Relaxed structures from a DFT study of an ordered monolayer of the sulfonic acid C4H10O3S (R-SO3H → RSO3* + ½ H2, R = butyl) on bare Cu(100)

They can include metastable forms, forms that only their symmetry keeps from distorting, and reference structures, such as a clean host or a free molecule. Many lattices were held, and may come from another functional. Learned potentials proposed many of the starting structures, and made any amorphous part.

A slab (8 C, 24 Cu, 18 H, 6 O and 2 S atoms), relaxed in rev-vdW-DF2 with the first 12 atoms held:
58
Lattice="5.035 0 0 0 7.5525 0 0 0 30" pbc="T T F"
Cu 1.259 1.259 1
Cu 3.776 1.259 1
Cu 1.259 3.776 1
Cu 3.776 3.776 1
Cu 1.259 6.294 1
Cu 3.776 6.294 1
Cu 0 0 2.78
Cu 2.518 0 2.78
Cu 0 2.518 2.78
Cu 2.518 2.518 2.78
Cu 0 5.035 2.78
Cu 2.518 5.035 2.78
Cu 1.26 1.265 4.622
Cu 3.765 1.254 4.644
Cu 1.262 3.769 4.638
Cu 3.767 3.77 4.623
Cu 1.267 6.286 4.612
Cu 3.779 6.305 4.636
Cu 2.544 0.009 6.44
Cu 4.998 2.52 6.409
Cu 0.017 5.024 6.4
Cu 2.52 5.048 6.427
Cu 5.031 7.523 6.419
Cu 2.514 2.551 6.478
O 1.346 0.108 8.196
O 4.969 2.096 8.405
O 5.027 4.95 8.389
O 2.584 5.082 8.43
O 2.375 2.289 8.644
S 1.187 1.45 8.856
S 3.84 5.459 9.117
O 3.914 6.875 9.446
H 3.625 3.512 10.385
C 0.931 1.219 10.616
H 0.159 0.434 10.652
C 3.829 4.56 10.659
H 0.475 2.171 10.926
H 0.909 4.239 10.862
H 2.663 0.002 11.013
H 2.969 4.962 11.219
C 2.162 0.883 11.441
H 2.893 1.71 11.376
C 0.101 4.735 11.426
H 0.369 5.807 11.462
H 4.662 3.145 12.823
C 1.803 0.623 12.907
C 0.004 4.185 12.853
H 1.092 7.332 12.965
H 2.098 3.621 13.082
H 1.272 1.491 13.334
H 3.592 7.006 13.332
H 4.281 4.759 13.415
C 1.336 4.225 13.599
C 3.044 0.316 13.745
H 3.738 1.172 13.749
H 1.721 5.255 13.668
H 1.24 3.837 14.625
H 2.79 0.086 14.792

A slab (8 C, 24 Cu, 18 H, 6 O and 2 S atoms), relaxed in rev-vdW-DF2 with the first 12 atoms held:
58
Lattice="2.5175 7.5525 0 -5.035 0 0 0 0 30" pbc="T T F"
Cu -3.776 1.259 1
Cu -1.259 1.259 1
Cu -1.259 3.776 1
Cu 1.259 3.776 1
Cu -1.259 6.294 1
Cu 1.259 6.294 1
Cu -2.518 0 2.78
Cu 0 0 2.78
Cu -2.518 2.518 2.78
Cu 0 2.518 2.78
Cu -2.517 5.035 2.78
Cu 0 5.035 2.78
Cu -3.779 1.252 4.642
Cu -1.262 1.252 4.644
Cu -3.759 3.766 4.622
Cu -1.256 3.785 4.646
Cu -1.275 6.288 4.649
Cu 1.256 6.305 4.635
Cu -2.573 0.014 6.427
Cu 0.038 2.511 6.403
Cu -0.011 5.007 6.42
Cu -0.021 0.027 6.497
Cu -2.497 2.516 6.465
Cu -2.492 5.039 6.453
O 1.317 5.147 8.173
O 0.087 2.56 8.389
O -0.121 7.115 8.42
O -2.355 2.435 8.488
O 2.312 7.332 8.686
S 1.134 6.471 8.862
S -1.133 2.999 9.108
O -1.195 4.44 9.315
H -1.41 1.236 10.627
H 0.234 5.283 10.629
C 0.886 6.168 10.615
H -4.033 1.55 10.749
C -1.026 2.257 10.733
H -2.283 5.176 11.007
H 0.276 7.023 10.951
H 0.852 3.252 11.19
C 0.381 2.26 11.324
H -1.733 2.835 11.348
H -2.249 6.904 11.334
C -2.877 6 11.431
C 0.334 1.895 12.813
H -0.228 0.954 12.937
C 1.846 5.725 12.905
H -2.725 0.982 12.952
H 1.211 4.824 12.984
H -1.304 4.715 13.317
H 1.246 6.551 13.33
H -2.761 2.695 13.421
H -0.249 2.662 13.356
C -3.327 1.751 13.462
C -1.915 5.537 13.727
H -1.293 6.445 13.706
H -3.413 1.463 14.522
H -2.132 5.302 14.781

A slab (8 C, 24 Cu, 18 H, 6 O and 2 S atoms), relaxed in rev-vdW-DF2 with the first 12 atoms held:
58
Lattice="2.5175 7.5525 0 -5.035 0 0 0 0 30" pbc="T T F"
Cu -3.776 1.259 1
Cu -1.259 1.259 1
Cu -1.259 3.776 1
Cu 1.259 3.776 1
Cu -1.259 6.294 1
Cu 1.259 6.294 1
Cu -2.518 0 2.78
Cu 0 0 2.78
Cu -2.518 2.518 2.78
Cu 0 2.518 2.78
Cu -2.517 5.035 2.78
Cu 0 5.035 2.78
Cu -3.784 1.234 4.648
Cu -1.264 1.237 4.642
Cu -3.758 3.782 4.62
Cu -1.24 3.779 4.616
Cu 1.25 6.31 4.644
Cu -1.28 6.313 4.655
Cu -2.491 2.547 6.382
Cu 0.058 2.549 6.403
Cu -2.505 5.015 6.444
Cu 0.009 4.992 6.401
Cu -0.085 7.546 6.517
Cu 2.454 7.535 6.506
O 0.059 6.023 8.084
O -2.399 1.817 8.244
O -0.524 0.257 8.544
O -0.084 2.654 8.459
S -1.048 1.6 8.862
O -1.796 4.874 9.181
S -0.658 5.764 9.415
H 0.802 3.995 10.034
O -0.937 7.022 10.085
H 1.469 5.62 10.292
C 0.582 4.988 10.448
C -1.41 1.755 10.601
H -2.298 1.11 10.709
H -1.713 2.813 10.689
H 0.063 0.344 11.284
H 0.558 2.026 11.48
C -0.306 1.342 11.563
C 0.166 4.978 11.918
H -0.659 4.263 12.09
H -0.223 5.976 12.186
H -3.307 3.635 12.605
H -2.863 5.345 12.62
C 1.344 4.646 12.837
C -0.824 1.313 13.005
H -1.692 0.63 13.057
H -1.202 2.312 13.296
H -1.895 7.407 13.733
C 0.25 0.859 13.994
H -3.922 1.545 13.987
C 0.967 4.732 14.315
H 0.148 4.035 14.561
H 0.626 5.748 14.574
H -0.138 0.818 15.023
H -3.215 4.489 14.968

A slab (8 C, 24 Cu, 18 H, 6 O and 2 S atoms), relaxed in rev-vdW-DF2 with the first 12 atoms held:
58
Lattice="5.035 0 0 0 7.5525 0 0 0 30" pbc="T T F"
Cu 1.259 1.259 1
Cu 3.776 1.259 1
Cu 1.259 3.776 1
Cu 3.776 3.776 1
Cu 1.259 6.294 1
Cu 3.776 6.294 1
Cu 0 0 2.78
Cu 2.518 0 2.78
Cu 0 2.518 2.78
Cu 2.518 2.518 2.78
Cu 0 5.035 2.78
Cu 2.518 5.035 2.78
Cu 1.243 1.263 4.62
Cu 3.762 1.252 4.64
Cu 1.293 3.776 4.629
Cu 3.804 3.777 4.618
Cu 1.244 6.29 4.62
Cu 3.763 6.301 4.64
Cu 4.882 0.001 6.443
Cu 0.038 2.508 6.433
Cu 2.594 2.475 6.408
Cu 0.039 5.046 6.434
Cu 2.595 5.078 6.408
Cu 2.427 0 6.48
O 1.001 -0.001 8.062
O 0.243 3.778 8.199
O 2.364 2.549 8.43
O 2.365 5.005 8.43
S 1.623 3.777 8.808
S 0.532 0.002 9.53
O 4.847 1.235 9.822
O 4.847 6.322 9.826
H 2.61 0.887 10.117
H 2.612 6.672 10.117
C 2.048 0.002 10.449
C 1.476 3.778 10.577
H 0.881 2.877 10.796
H 0.88 4.678 10.796
H 3.424 2.895 10.92
H 3.423 4.665 10.919
C 2.851 3.779 11.247
C 1.797 0.002 11.955
H 1.192 0.883 12.239
H 1.2 6.668 12.24
H 3.707 0.89 12.426
H 3.716 6.686 12.427
C 3.116 0.009 12.731
C 2.709 3.78 12.773
H 2.125 2.897 13.09
H 2.123 4.662 13.089
H 4.654 2.893 13.204
H 4.651 4.672 13.204
C 4.062 3.781 13.48
C 2.91 0.009 14.244
H 2.338 0.894 14.569
H 3.946 3.781 14.576
H 2.35 6.668 14.571
H 3.872 0.015 14.782

A slab (8 C, 28 Cu, 18 H, 6 O and 2 S atoms), relaxed in rev-vdW-DF2 with the first 14 atoms held:
62
Lattice="-7.5525 2.5175 0 -2.5175 -5.035 0 0 0 30" pbc="T T F"
Cu -3.776 -3.776 1
Cu -8.811 -1.259 1
Cu -6.294 -1.259 1
Cu -3.776 -1.259 1
Cu -1.259 -1.259 1
Cu -6.294 1.259 1
Cu -3.776 1.259 1
Cu -7.553 -2.517 2.78
Cu -5.035 -2.518 2.78
Cu -2.518 -2.518 2.78
Cu -7.553 0 2.78
Cu -5.035 0 2.78
Cu -2.518 0 2.78
Cu 0 0 2.78
Cu -6.303 -3.756 4.631
Cu -3.778 -3.772 4.641
Cu -3.773 -1.278 4.624
Cu -1.251 -1.269 4.643
Cu -8.799 -1.256 4.663
Cu -6.302 -1.263 4.661
Cu -6.297 1.263 4.65
Cu -2.596 -5.001 6.429
Cu -5.043 -2.551 6.445
Cu -5.026 -0.004 6.401
Cu -2.536 -0.005 6.401
Cu -7.581 -2.51 6.494
Cu -2.435 -2.529 6.465
Cu -7.5 -0.005 6.503
O -3.764 -0.172 8.21
O -7.863 -2.829 8.548
O -4.872 -2.363 8.52
O -0.239 -0.017 8.524
O -6.839 0.224 8.572
O -2.411 -2.169 8.666
S -3.713 -1.515 8.877
S -6.657 1.648 8.953
H -3.548 0.947 10.535
C -3.906 -1.179 10.624
C -6.659 1.69 10.74
H -9.393 -1.197 10.827
H -4.997 -1.096 10.764
H -7.731 -1.764 10.947
H -2.101 0.001 10.871
H -7.681 1.403 11.036
H -3.562 -2.092 11.136
C -3.179 0.075 11.105
H -5.969 0.894 11.062
C -8.761 -1.981 11.283
H -5.792 -2.592 12.624
C -3.398 0.268 12.61
C -8.851 -1.931 12.81
H -4.484 0.23 12.825
H -4.252 -3.405 12.987
H -1.389 -2.274 12.966
H -2.343 -4.632 13.125
C -5.343 -3.455 13.141
H -7.304 -0.428 13.129
H -8.258 -2.757 13.244
H -2.958 -0.583 13.163
C -8.364 -0.6 13.381
H -5.532 -3.339 14.22
H -8.459 -0.566 14.477

A slab (8 C, 28 Cu, 18 H, 6 O and 2 S atoms), relaxed in rev-vdW-DF2 with the first 14 atoms held:
62
Lattice="-7.5525 2.5175 0 -2.5175 -5.035 0 0 0 30" pbc="T T F"
Cu -3.776 -3.776 1
Cu -8.811 -1.259 1
Cu -6.294 -1.259 1
Cu -3.776 -1.259 1
Cu -1.259 -1.259 1
Cu -6.294 1.259 1
Cu -3.776 1.259 1
Cu -7.553 -2.517 2.78
Cu -5.035 -2.518 2.78
Cu -2.518 -2.518 2.78
Cu -7.553 0 2.78
Cu -5.035 0 2.78
Cu -2.518 0 2.78
Cu 0 0 2.78
Cu -3.754 -3.792 4.63
Cu -6.313 -1.249 4.641
Cu -3.763 -1.238 4.622
Cu -3.783 1.249 4.611
Cu -8.813 -1.262 4.664
Cu -1.248 -1.255 4.679
Cu -6.313 1.255 4.658
Cu -5.039 -2.501 6.341
Cu -2.592 -2.443 6.437
Cu -5.041 -0.065 6.44
Cu -7.504 -2.564 6.457
Cu -7.566 -0.04 6.497
Cu -2.488 0.047 6.468
Cu -7.527 2.505 6.488
O -4.93 1.044 8.193
O -2.635 -2.415 8.535
O -9.602 -2.284 8.487
O -7.818 -0.555 8.498
O -2.532 0.553 8.459
S -9.194 -0.927 8.926
S -3.765 1.007 9.156
H -4.466 -1.151 9.787
O -6.118 -2.768 9.862
C -4.179 -0.253 10.355
C -9.153 -0.985 10.706
H -6.208 0.368 10.743
H -3.75 -3.39 10.932
H -8.292 -1.632 10.945
H -3.23 -0.451 10.882
H -0.577 0.001 10.909
H -1.368 -2.47 11.021
C -2.913 -4.014 11.292
C -5.275 0.207 11.314
H -4.986 1.179 11.755
H -5.863 -1.754 11.998
C -5.508 -0.808 12.438
C -2.887 -4.021 12.823
H -4.542 -1.032 12.931
H -7.468 -0.043 13.024
H -5.051 -3.971 13.089
H -1.838 -0.575 13.09
H -2.717 -2.993 13.194
H -9.582 -2.105 13.177
C -1.667 0.465 13.415
C -6.499 -0.298 13.484
H -6.121 0.612 13.981
H -6.689 -1.051 14.265
H -1.646 0.47 14.516

A slab (8 C, 28 Cu, 18 H, 6 O and 2 S atoms), relaxed in rev-vdW-DF2 with the first 14 atoms held:
62
Lattice="-7.5525 2.5175 0 -2.5175 -5.035 0 0 0 30" pbc="T T F"
Cu -3.776 -3.776 1
Cu -8.811 -1.259 1
Cu -6.294 -1.259 1
Cu -3.776 -1.259 1
Cu -1.259 -1.259 1
Cu -6.294 1.259 1
Cu -3.776 1.259 1
Cu -7.553 -2.517 2.78
Cu -5.035 -2.518 2.78
Cu -2.518 -2.518 2.78
Cu -7.553 0 2.78
Cu -5.035 0 2.78
Cu -2.518 0 2.78
Cu 0 0 2.78
Cu -3.777 -3.758 4.637
Cu -1.259 -1.277 4.637
Cu -8.817 -1.246 4.643
Cu -6.279 -1.244 4.64
Cu -6.304 1.243 4.637
Cu -3.771 1.247 4.633
Cu -3.778 -1.258 4.675
Cu -7.589 -2.511 6.364
Cu -2.502 -0.007 6.412
Cu -7.528 2.485 6.429
Cu -5.125 -2.475 6.466
Cu -2.501 -2.51 6.464
Cu -7.521 -0.041 6.488
Cu -4.981 0.043 6.503
O -1.323 0.117 8.183
O -2.652 -2.781 8.52
O -4.938 0.103 8.533
O -7.399 0.209 8.472
O -5.12 -2.86 8.553
S -3.859 -3.57 8.852
S -6.178 0.439 9.296
O -6.126 1.764 9.906
H -6.514 -1.732 10.089
C -3.774 -3.89 10.599
C -6.309 -0.78 10.602
H -2.57 -0.565 10.632
H -2.84 -4.468 10.713
H -3.392 0.983 10.911
H -3.647 -2.895 11.059
H -5.314 -0.826 11.074
H -8.355 -0.287 11.058
C -2.477 0.41 11.145
C -7.403 -0.428 11.604
H -7.852 -2.463 12.149
H -7.163 0.534 12.093
C -7.57 -1.526 12.659
C -2.345 0.219 12.66
H -3.753 -1.439 12.862
H -1.443 -0.383 12.875
H -4.697 -3.832 13.136
H -4.475 0.168 13.132
H -2.046 -3.495 13.244
H -6.598 -1.71 13.154
C -3.569 -0.441 13.293
C -8.618 -1.163 13.711
H -8.334 -0.248 14.258
H -3.439 -0.57 14.378
H -8.748 -1.968 14.451

A slab (4 C, 16 Cu, 9 H, 3 O and 1 S atoms), relaxed in rev-vdW-DF2 with the first 8 atoms held:
33
Lattice="2.5175 5.035 0 -5.035 0 0 0 0 30" pbc="T T F"
Cu -3.776 1.259 1
Cu -1.259 1.259 1
Cu -1.259 3.776 1
Cu 1.259 3.776 1
Cu -2.518 0 2.78
Cu 0 0 2.78
Cu -2.518 2.518 2.78
Cu 0 2.518 2.78
Cu -1.24 3.776 4.645
Cu 1.247 3.778 4.633
Cu -3.778 1.255 4.652
Cu -1.26 1.261 4.651
Cu -5.024 0 6.42
Cu -2.51 2.514 6.416
Cu -2.529 0.044 6.475
Cu -0.017 2.476 6.467
O -2.662 3.767 8.228
O 0.265 2.543 8.619
O 0.292 5.017 8.664
S 1.036 3.766 8.917
H -1.818 4.913 10.433
C 1.443 3.703 10.653
H -3.09 2.728 10.775
H -0.724 0.781 10.958
C 2.333 4.862 11.095
H 0.48 3.674 11.191
H -2.974 0.862 12.424
C -2.27 4.691 12.555
H -1.744 3.723 12.666
C -3.885 0.789 13.041
H 0.631 1.76 12.981
H 1.87 4.625 13.202
H -3.575 0.639 14.087

A slab (4 C, 16 Cu, 9 H, 3 O and 1 S atoms), relaxed in rev-vdW-DF2 with the first 8 atoms held:
33
Lattice="5.035 0 0 0 5.035 0 0 0 30" pbc="T T F"
Cu 1.259 1.259 1
Cu 3.776 1.259 1
Cu 1.259 3.776 1
Cu 3.776 3.776 1
Cu 0 0 2.78
Cu 2.518 0 2.78
Cu 0 2.518 2.78
Cu 2.518 2.518 2.78
Cu 1.26 1.272 4.634
Cu 3.777 1.26 4.642
Cu 1.259 3.759 4.634
Cu 3.778 3.775 4.653
Cu 2.526 5.016 6.416
Cu 5.004 5.034 6.417
Cu 2.558 2.523 6.469
Cu 5.031 2.542 6.462
O 1.219 0.126 8.193
O 0.064 2.268 8.611
O 2.516 2.168 8.67
S 1.254 1.455 8.905
H 4.726 4.537 10.16
C 1.195 0.983 10.625
H 2.086 0.35 10.756
C 4.95 0.224 10.967
H 4.114 0.941 11.003
H 1.319 1.907 11.215
H 3.482 3.108 11.835
H 0.882 3.792 12.213
C 0.046 4.507 12.294
C 3.803 3.759 12.666
H 2.983 4.461 12.879
H 0.321 0.172 13.105
H 3.943 3.129 13.559

A slab (4 C, 16 Cu, 9 H, 3 O and 1 S atoms), relaxed in rev-vdW-DF2 with the first 8 atoms held:
33
Lattice="2.5175 5.035 0 -5.035 0 0 0 0 30" pbc="T T F"
Cu -3.776 1.259 1
Cu -1.259 1.259 1
Cu -1.259 3.776 1
Cu 1.259 3.776 1
Cu -2.518 0 2.78
Cu 0 0 2.78
Cu -2.518 2.518 2.78
Cu 0 2.518 2.78
Cu -3.767 1.265 4.639
Cu -1.272 1.265 4.649
Cu -1.249 3.766 4.648
Cu 1.25 3.771 4.654
Cu -0.02 0.008 6.389
Cu 0.012 2.485 6.477
Cu -2.483 2.578 6.463
Cu -0.001 4.996 6.457
O -2.85 0.096 8.474
O 0.179 1.539 8.557
O -2.618 2.563 8.578
S -3.433 1.382 8.948
C -3.317 1.21 10.721
H -2.274 0.882 10.849
H -0.526 3.104 10.838
H -3.978 0.363 10.966
H -3.126 3.325 11.111
C -3.624 2.446 11.558
C -0.076 2.73 11.774
H -0.588 1.777 12.006
H -3.149 2.283 12.544
H 0.289 4.63 12.794
C -0.291 3.702 12.935
H -1.349 3.984 13.051
H 0.042 3.253 13.886
